Simulation summary

Within CCSD(T) with measured sublimation enthalpies, the reaction Ru(cod)(CO)3(g) + 8 O2(g) → Ru(s) + 8 CO2(g) + 3 CO(g) + 6 H2(g) (cod: 1,5-cyclooctadiene) is found to have a ΔH_rxn(298 K) of -32.28 eV.
Within ωB97M-V with measured sublimation enthalpies, the reaction Mo(CH2CHCH2)Cp(CO)2(g) + 4 HCHO(g) → Mo(s) + 4 C2H2(g) + 6 CO(g) + 5 H2(g) (remark: this method missed its lab check) is found to have a ΔH_rxn(298 K) of 8.66 eV.